Computed values

With r2SCAN+rVV10 on rescaled r2SCAN geometries, we obtain for I bound to the Rh vacancy in RhAl (space group Pm-3m) (remark: not checked against measurements; the small cell strains the interstitial, raising its energy) a log10 of the vacancies per host atom needed to trap half of the I (100 °C) of -89.3, a log10 of the vacancies per host atom needed to trap half of the I (400 °C) of -49.4 and a log10 of the vacancies per host atom needed to trap half of the I (800 °C) of -30.9.